{"compound": "aqueous [Zn(C3H6NO3)(H2O)4]⁺", "system": "octahedral, singlet, ligand bound by 1 amine N and 1 carboxyl O, protonated at alcohol O; ligand, in any protonation state: L-serinate", "method": "B3LYP-D4/C-PCM with no outer waters", "d(Zn–O_carboxyl) [angstrom]": 2.070, "d(Zn–N_amine) [angstrom]": 2.120, "min. Zn–water bond length [angstrom]": 2.147, "longest Zn–OH2 bond length [angstrom]": 2.204}